[r2SCAN+rVV10] MgHgSn2P4 (I-42m): volume = 24.9 Å³ per atom
[Boltzmann transport at a constant relaxation time (r2SCAN's bands fitted to HSE06's, with spin-orbit coupling)] Al2Ru (I4/mmm): peak power factor with electrons at 600 K for 10 fs = 89.5 μW/(cm K²), peak power factor with electrons at 600 K for 10 fs along the best axis = 108.3 μW/(cm K²), peak power factor with holes at 600 K for 10 fs = 42.0 μW/(cm K²), peak power factor with holes at 600 K for 10 fs along the best axis = 53.0 μW/(cm K²), Seebeck coefficient without doping at 600 K = 256 μV/K, conductivity mass with 10²⁰ electrons per cm³ at 600 K = 0.90 mₑ
[r²SCAN] Rb2Zn2Sb2I (I4/mmm), (107) surface: work function = 4.05 eV
[PBEsol] La4CON2 (I4/mmm): shear modulus = 53 GPa, Young's modulus = 134 GPa
[r2SCAN+D4] Sb2As4Te3 (P-3m1): width of the hyperbolic range of photon energy = 0.00 eV, chroma C* = 1, lightness L* = 94, redness a* = 0.00, yellowness b* = -1, share of sunlight that a flat surface absorbs = 18 %
[r²SCAN] Pd6ZrLu (Fm-3m): bulk modulus = 169 GPa
[r²SCAN] Zr6AlN8 (Fm-3m): formation energy = -1.79 eV per atom
[r2SCAN+rVV10] TeSe (P1): volume = 30.2 Å³ per atom
[r²SCAN] SbAs3O6 (P21), (110) surface (remark: perhaps lowered by a distortion): surface energy = 0.41 J/m²
[HSE06] HfPtO4 (Imma): calculated band gap = 2.74 eV
[r²SCAN] In3GeO6 (Ia-3), (211) surface (remark: perhaps lowered by a distortion): surface energy = 0.54 J/m²
[Boltzmann equation in r2SCAN+U] copper molybdate-III: share of the lattice thermal conductivity that is tunnelling between modes in r2SCAN+U at 300 K = 7 %, mean width of the phonons, as a share of their frequency, in r2SCAN+U at 300 K = 2.2 %
[HSE06] Zn4In5RhV2O18 (C2/m): calculated band gap = 2.86 eV
[optB86b-vdW] SnC2NH8I3 (Pm): density = 3.44 g/cm³, energy above competing phases = 40 meV/atom
[r²SCAN] SnMgAg2S4 (I-42m): volume = 23.9 Å³ per atom
[r²SCAN] Re3MoSi4 (R3): reflectance at 58.4 nm by TDDFT = 45.5 %, reflectance at 30.4 nm by TDDFT = 0.35 %, depth of absorption at 58.4 nm by TDDFT = 8.2 nm, depth of absorption at 30.4 nm by TDDFT = 32.5 nm